formula & system & theory & remark & min. Mo-Mo bond distance [Å] & length of the longest molybdenum–molybdenum bond [Å] & surface–adsorbate Mo–N bond length [Å] \\
\hline
Mo(110) surface with a 1/2 ML (2×1) oxygen overlayer in threefold sites & surface Mo atom (bonded to 14 Mo, and to N of the adsorbate; 3.3 Å below the adsorbate-free surface's top heavy atom) beside reacted NF3 (split into N (on Mo) and 3 × F (on Mo)), coverage 0.89 per nm² & r2SCAN+rVV10 & other products may be lower & 2.68 & 3.23 & 2.17 \\